First-principles data

Crystal, Symmetry, Case, Method, Remark, Result
4H-carborundum, -, "phosphorus–chlorine complex (PSi–ClC), polytype 4H, total charge Q = 0, local symmetry Cs", RPBE at r2SCAN's lattice, -, mean separation of the defect's phosphorus atom from 3 neighbouring carbon atoms 1.812 angstrom
w-aluminium nitride, -, "gallium–calcium complex (GaAl–CaAl), charge +1, spin 1, about C1 symmetry, nucleus: Al with 4 N at 1.85 to 1.91 Å, 3.93 Å from the atom with the most spin", DD-PBE0 on HSE06 geometries, the isotropic part lacks core polarization, ²⁷Al Fermi contact coupling A_iso -13.9 MHz; axial part b of the aluminum-27 hyperfine interaction (A∥ = A_iso + 2b) 0.41 MHz
(-111) face of bare monoclinic ZrO2, -, "ordered monolayer of the thiol C11H24OS (R-SH → RS* + H*, R = 11-hydroxyundecyl, H* on a surface anion)", BEEF-vdW on rev-vdW-DF2 geometries, "this kind of calculation missed its lab check; at one density or more, protons moved, so the layer isn't quite the equation's product", grafting density σ with the lower energy per molecule (tested at 2.25 and 4.51) 2.25 molecules/nm²
bare Ti(0001), -, "C atom (in C6H5CoO; bonded to H, 2 C and Co; one of 4 alike) of the adsorbed product of the step CoCp(CO)2 → Co(C5H5)(CO)* + CO*, coverage 0.84 per nm²", PBEsol ΔSCF on r2SCAN+rVV10 geometries, "its lab check passed, but had no case like this; the product may have lower forms", "C 1s binding energy (referenced to the Fermi level, calibrated to one measured line) 284.61 eV"
"rutile SnO2, clean (110) surface", -, "ordered monolayer of the amine C12H27N (R-NH2 → RNH2*, R = dodecyl)", r2SCAN+rVV10 on rev-vdW-DF2 geometries, "this kind of calculation missed its lab check; sensitive to the slab's thickness; at one density or more, not every molecule is bonded to the surface", "optimal packing density among 2.33, 3.11 and 4.66 (lowest energy per molecule) 2.33 molecules/nm²"
hafnium metal (Hf), P63/mmc, "magnesium diffusion via vacancies, substituting for Hf, as a complex with a vacant Hf site", r2SCAN, not checked against measurements, "migration barrier within the (001) plane 1.01 eV; upper bound on the migration barrier for three-dimensional diffusion 1.13 eV; highest saddle-point energy for solute jumps, relative to the most stable solute–vacancy pair 0.96 eV; vacancy–solute binding energy, positive for attraction 0.03 eV"
vitreous Al2SiO5, -, "reaction Si-O + HCl → Si-Cl + H-O of one molecule with one Si-O bond, one Si–O site (1.57 Å) chosen for a low transition state, Si attacked and bonded to 4 O, O leaving and bonded to 1 Si and 1 Al at 134° to the bond, at the saddle point of the reaction", r2SCAN+rVV10, a learned potential made the glass; the attacked bond doesn't fully break, wavenumber of the imaginary mode with the remaining glass immobilised 127 cm^-1; Si–O distance (attacked atom to leaving atom) 1.70 angstrom; distance of the molecule's chlorine atom from the attacked silicon atom 2.62 angstrom; distance d(Cl–H) between the molecule's Cl and the H being transferred 1.86 angstrom; distance between the leaving O and the transferred H 1.03 angstrom
zincblende gallium monophosphide, -, "copper incorporated on the gallium sublattice (CuGa), charge state -2", r2SCAN, -, P Bader charge averaged over 4 atoms located 2.3 Å from the center of the defect -0.72 e; Ga Bader charge averaged over 12 atoms located 3.8 Å from the center of the defect 0.78 e
"GaAs (110) surface, bare before adsorption, with 17.7 × 10¹⁴ H atoms/cm² adsorbed", -, "reaction 1/2 H2(g) → H(surface), 1.35 nm² surface cell", r2SCAN+rVV10, "this method missed its lab check on metals; a rebuilt layer, which a real surface needn't reach", average ΔE of reaction over the coverage range from zero to the present coverage 0.11 eV; mean reaction energy between 13.3 nm⁻² and this coverage 0.41 eV
polar tetragonal (P4mm) BaTiO3(001) slab between the (001) faces of two short-circuited chromium electrodes, -, "16 cation planes thick, ending in TiO2 below and BaO above, bcc Cr strained to fit the film, abrupt single-domain model, polarized away from the top interface, reached by spontaneous reversal from the opposite polarity", LDA on r2SCAN+rVV10 geometries, "not checked against measurements; carriers spilled into the film in r2SCAN+rVV10, so barriers and fields reflect a pinned band edge, not the interface", "E_⊥ in the film (normal to the film plane, negative if opposing P) 1.7 MV/cm"
H-Si(110) surface with each top Si atom singly terminated, -, "etch step (*Si)(*SiH)2SiI + I2(g) → (*Si)(*SiH)SiI2 + *SiHI (I2 breaking the Si-Si chain bond), 1.25 nm² surface cell", HSE06-D3(BJ)//r2SCAN+rVV10, "its k-points omit Γ, so the gap may be too wide", "theoretical band gap of the thin slab before the reaction step, including surface states 2.50 eV; slab HOMO energy vs. vacuum before the reaction step -5.71 eV; vacuum-aligned LUMO level of the starting slab -3.20 eV; theoretical electronic gap of the thin slab model with surface-bound products, counting surface states 2.10 eV"
RuF4 + CH3F abstraction channel of the gas-phase RuF5 + CH3 reaction, -, -, ωB97X-D3(BJ), -, ΔS_rxn at 298 K and 1 bar 9.7 J/(mol K); ΔZPE_rxn 17.8 kJ mol⁻¹
boron nitride (BN), F-43m, "nitrogen on the boron site at the undissociated screw dislocation, b = 1/2⟨110⟩, u = ⟨110⟩, minimum-energy core found, linear defect density of one per 10.2 Å", dielectric-dependent r2SCAN hybrid on r2SCAN geometries, the same calculation in r2SCAN missed its lab check in Si, "binding energy to the dislocation (positive = attractive) for a mid-gap Fermi level, charge state -1 at the core and 0 in the bulk 4.60 eV"
amorphous Ga-Zn mixed oxide with a molar Ga-to-Zn ratio of 2:1, -, "Ga atom (bonded to 4 O; 3.62 Å from the defect) at an O vacancy (charge 0; the missing O was bonded to 2 Ga and 1 Zn; nearest metals Ga at 1.2 Å, Ga at 1.5 Å, Zn at 2.7 Å, Ga at 3.5 Å and Zn at 3.6 Å)", r2SCAN, such values missed their lab check; a learned potential made the glass; includes a lasting rearrangement of the glass, ⁷¹Ga QCC (C_Q) -29.0 MHz; η_Q 0.75
(101)-oriented α-cristobalite SiO2 with 4.9 single surface silanol groups per square nanometer, -, "etch step (*O)3Si(CH3) + H2O(g) → (*O)2Si(CH3)(OH) + *OH (H2O breaking the Si-O back bond), 1.63 nm² surface cell", RPBE//r2SCAN+rVV10, not checked against measurements, adsorption energy ΔE_ads of the unreacted species (more negative = more strongly bound) -0.38 eV
wurtzite gallium mononitride, P63mc, "calcium–beryllium complex (CaGa–BeGa), spin magnetic moments of 1 and 0 μB in charge states +1 and 0, respectively", DD-r2SCAN, "such barriers missed their lab check, and real ones can be far lower", "electron capture barrier E_b (classical, CCD, initial charge state q = +1) 1.01 eV"